First-principles data

r2SCAN+U run on (10-10)-oriented hexagonal FeInO3 surface (space group P63/mmc) finished: surface energy = 1.17 J/m2
r2SCAN+rVV10 run on TiSnS3 (space group Pnma), (001) surface finished: surface energy = 0.27 J/m2
r2SCAN run on (110)-oriented NaCu6O8 surface (space group Fm-3m) finished: surface energy = 0.81 J/m2
r2SCAN run on (011)-oriented Cu2SiO3 surface (space group P212121) finished: surface energy = 0.59 J/m2
r2SCAN+rVV10 run on (11-21)-oriented CaNi3Al2 surface (space group P6/mmm), no spin finished: surface energy = 1.82 J/m2
r2SCAN run on (01-15)-oriented BaSr2(PO4)2 surface (space group R-3m) finished: surface energy = 0.69 J/m2
RPBE run on (111)-oriented NiGe2 surface (space group Cmce), no spin finished: surface energy = 0.55 J/m2
r2SCAN run on CuZnZrTe3 (space group C2/m), (20-1) surface finished: surface energy = 0.22 J/m2
r2SCAN+U run on Zn2WO4 (space group C2/c), (22-1) surface finished: surface energy = 0.39 J/m2
PBEsol run on (001)-oriented Ca4Zn3Si surface (space group Pmm2) finished: surface energy = 0.54 J/m2
r2SCAN run on Ca3HfSi2O9 (space group P21/c), (10-1) surface finished: surface energy = 1.13 J/m2
r2SCAN run on (30-1)-oriented ordered ZnTe0.5S0.5 surface (space group Cm) finished: surface energy = 0.40 J/m2
r2SCAN+rVV10 run on (10-1)-oriented ZnC6O8N2·2H2O surface (space group C2/c) finished: surface energy = 0.30 J/m2
r2SCAN run on (311)-oriented Hf3Zn3C surface (space group Fd-3m) finished: surface energy = 2.20 J/m2
r2SCAN run on (110)-oriented ZnGeTeO6 surface (space group P42nm) finished: surface energy = 1.12 J/m2
r2SCAN+rVV10 run on Ag2Al2Te3Se (space group C2), (001) surface finished: surface energy = 0.47 J/m2
r2SCAN+rVV10 run on (001)-oriented Ca2CdZn2Se5 surface (space group I-4m2) finished: surface energy = 0.57 J/m2
r2SCAN run on (112)-oriented NbNiSi surface (space group Pnma), no spin finished: surface energy = 2.46 J/m2
r2SCAN run on Ni2GaGe3 (space group R3m), (01-15) surface, no spin finished: surface energy = 1.04 J/m2
r2SCAN run on (10-10)-oriented Ti3NbAl2C2 surface (space group P3m1) finished: surface energy = 2.11 J/m2
r2SCAN run on (01-15)-oriented Mn3Co2 surface (space group R-3m) finished: surface energy = 2.34 J/m2
r2SCAN+rVV10 run on Mn2Pd5Au5 (space group C2/m), (001) surface finished: surface energy = 1.73 J/m2
r2SCAN run on (101)-oriented AgMg2AlS4 surface (space group I-42m) (remark: may be polar) finished: surface energy = 0.89 J/m2
r2SCAN run on (10-11)-oriented Sr3Co2O6 surface (space group R-3c) (remark: may be polar) finished: surface energy = 1.11 J/m2